First-principles data

1. rhombohedral Bi₈S₃ (R3̄m, rhombohedral): r2SCAN+rVV10 magnetic moment per atom 0.00 Bohr magnetons per atom
2. orthorhombic La₂Ni₂Zn (Immm, orthorhombic): r²SCAN D_calc 7.52 g cm⁻³, ΔE vs. competing phases 3 meV atom⁻¹, atomisation energy per atom 4.05 eV/atom, N(EF) 0.77 per eV per atom
3. Cs2C9 (P6/mmm): r2SCAN+rVV10 D_calc 4.33 g cm⁻³, ΔE vs. competing phases 64 meV atom⁻¹, atomisation energy per atom 6.47 eV/atom, N(EF) 0.30 per eV per atom
4. monoclinic Nb₅V₇O₃₀ (P2, monoclinic): HSE theoretical electronic band gap 2.94 eV
5. orthorhombic TlAgCdTe₂ (Pnma, orthorhombic), (001) slab: r2SCAN+rVV10 ionization energy 5.25 eV
6. cubic LiZr₃Zn₂N (Fd3̄m, cubic): r²SCAN D_calc 6.26 g cm⁻³, ΔE vs. competing phases 51 meV atom⁻¹, atomisation energy per atom 4.50 eV/atom, N(EF) 0.56 per eV per atom
7. orthorhombic RaTiO₃ (Pbcm, orthorhombic), (010) slab: r²SCAN surface energy γ 0.73 J/m²
8. orthorhombic GeS₂ (Fdd2, orthorhombic), point defect Ga_{Ge}: the study of a defect (r2SCAN, against HSE06's band edges, with one trapped carrier's self-interaction removed) impurity formation energy for a Fermi level at the center of the band gap 0.32 eV
9. NiRh3 (Pmmn): r²SCAN D_calc 11.57 g cm⁻³, ΔE vs. competing phases 43 meV atom⁻¹, atomisation energy per atom 5.20 eV/atom, N(EF) 1.32 per eV per atom
10. orthorhombic HfGa (Cmcm, orthorhombic), slab: large: r²SCAN (remark: −2.56 eV on another face) E_ads(F) from r2SCAN -2.05 eV
11. YZr2VO8 (I-4): r²SCAN theoretical electronic band gap 2.59 eV
12. orthorhombic Ba₂BeSiO₂N₂ (Pmna, orthorhombic), (010) slab: band alignment in G0W0 (on r2SCAN's bands) ionisation potential of the most stable crystal face from one-shot GW 4.63 eV, EA (G0W0) -0.41 eV